DFT results

the reaction RuCp2* + H* → Ru(Cp)* + CpH* on Ru(0001) precovered with 7.5 H per nm² (surface cell area 1.59 nm²) was studied in rev-vdW-DF2 (remark: this method missed its lab check on clean surfaces' barriers; the path may rise further; only an estimate, as no saddle converged), where its activation barrier from the separately adsorbed reactants equals 2.04 eV.
Within RPBE//rev-vdW-DF2, boron-assisted abstraction MoCl4* + B* → MoCl3* + BCl* on Mo(110) precovered with 23.2 B per nm² (surface cell area 1.12 nm²) (remark: an adsorbed state may be short-lived; the barrier may be too high, as the path starts above the reactants' lowest state) is found to have an activation barrier from the separately adsorbed reactants of 0.99 eV.